lithium zirconium selenide (LiZrSe2), thin film exposing the (11-20) face, around 11 angstroms thick, outermost selenium swapped out for sulfur; r2SCAN meta-GGA; electron work function 3.88 eV
Ti2TaMn3 intermetallic in P4/mmm, #123, (101) face, d_slab = 11.3 Å; TASK (remark: doubtful); electron work function 3.26 eV
C49 TiSi2 in Cmcm, (110) surface, 6.8 Å film; HSE12s; electron work function 3.28 eV [measured: TiSi2 (Fddd): work function 4.1 eV]
SrMg3La2 intermetallic in P4/mmm, #123, (101) face, d_slab = 15.1 Å; DFT (PBEsol); electron work function 2.97 eV
Pd3In intermetallic in P6_3/mmc, #194, (0001) face, d_slab = 20.4 Å; HSE06 hybrid DFT; electron work function 4.79 eV
Zr2TiIr2In3 in Amm2, (010) surface, 19.3 Å film; HSE06 hybrid DFT; electron work function 3.86 eV
Ta2CN in Cmc21, (110) surface, 12.4 Å film; HSE03; electron work function 2.89 eV
Zr2Pt2Ga in C2/c, (100) surface, 13.3 Å film; r2SCAN meta-GGA; electron work function 3.87 eV
calcium scandium oxide (Ca2ScO3), thin film exposing the (001) face, parent-cubic {110} orientation, thickness of about 10 Å, with replacement of the outermost calcium by magnesium; HLE17; electron work function 4.55 eV
titanium sulfide (Ti5S4) in I4/m, #87, (110) face, d_slab = 13.2 Å; r2SCAN meta-GGA; electron work function 3.51 eV
lanthanum palladium silver germanide (La2PdAgGe2) in P-6m2, #187, (11-20) face, d_slab = 8.8 Å; r²SCAN+D3(BJ)+SOC; electron work function 3.86 eV
MgZr2 intermetallic, thin film exposing the (10-11) face, around 14 angstroms thick, outermost magnesium swapped out for indium; WC; electron work function 3.53 eV